When an isolated pair of neutral Co and Cs atoms (lowest electronic state found, relative to the separate atoms) is calculated with scalar-relativistic MP2 (remark: not checked against measurements; far from CCSD(T), as second order isn't enough), the interatomic potential energy U(r) at r = 1.3 Å is 34.25 eV, the interatomic potential energy U(r) at r = 1.4 Å is 19.85 eV, the interatomic potential energy U(r) at r = 1.5 Å is 10.44 eV and the interatomic potential energy U(r) at r = 1.6 Å is 4.384 eV.
When the dissociation of gaseous FeF2(CO)3 into FeF2(CO)2 and CO is calculated with r2SCAN-D4//ωB97X-D3(BJ) (remark: not checked against measurements), the bond dissociation energy (BDE) at 0 K is 0.21 eV.
When the reaction Hf(NEtMe)4 → Hf(NEtMe)3* + NEtMe* (dissociative adsorption) on bare HfO2(-111) in the monoclinic phase (lateral cell area of 1.31 nm²) is calculated with r2SCAN+rVV10, the d_Hf-O (new bond, final state) is 2.00 Å and the d_N-Hf (new bond, final state) is 2.12 Å.
When the reaction Mo((CH3)3CN)(N(CH3)2)* → Mo((CH3)3CN)* + N(CH3)2* on Si-terminated tetragonal MoSi2(112) is calculated with RPBE//rev-vdW-DF2 (remark: this method puts whole depositions too far uphill), the reaction energy with each species adsorbed separately is -0.23 eV.
When the gas-phase reaction SiBr2I2 → SiBr2I + I is calculated with a collision-limit estimate on PBE0-D3(BJ) with Lindemann falloff (remark: not checked against measurements), the decadic logarithm of the maximum rate coefficient in s⁻¹ at 300 °C in 100 Pa of N2 is -9.3.
We ran LAK on r2SCAN geometries on an H on metal at an O vacancy holding two H (charge +2) in amorphous phase of In-Ga-Zn-O with 1:2:1 cation stoichiometry (remark: such values missed their lab check, which had only other elements; a learned potential made the glass; some sites include a lasting rearrangement of the glass) and found that its ²H C_Q magnitude (mean of 4 sites) is 0.058 MHz, its lower end of the range of ²H C_Q magnitudes at 4 sites is 0.047 MHz, its ²H quadrupole coupling e²qQ/h (C_Q), largest magnitude among 4 sites is 0.082 MHz and its ²H NQCC (C_Q) magnitude scatter (1σ, N = 4 sites) is 0.016 MHz.
When a 3-layer stack of MoSi2N4 in AbBcBbA CaAbAaC AbBcBbA stacking (sites lettered from the bottom, anions in capitals) is calculated with r2SCAN+rVV10 (remark: not checked against measurements), the V_2 − V_1 (mean electrostatic potential at each layer's atoms, layers numbered from the bottom) is -122.3 mV, the number of electrons transferred per unit area from layer 1 to layer 2 above it is 2.64 ×10¹² cm⁻², the V_3 − V_2 (mean electrostatic potential at each layer's atoms, layers numbered from the bottom) is 122.3 mV and the number of electrons transferred per unit area from layer 2 to layer 3 above it is -2.64 ×10¹² cm⁻².
When wurtzite-structure AlN containing 8.33 at.% calcium and 8.33 at.% hafnium relative to total cations ((0001)-oriented film at +3% biaxial strain, single Al40Ca4Hf4N48 special quasirandom structure) is calculated with r2SCAN+rVV10 (remark: this method missed its lab check), the in-plane optical dielectric constant (perpendicular to c) is 4.67 and the ε∞ parallel to c is 4.88.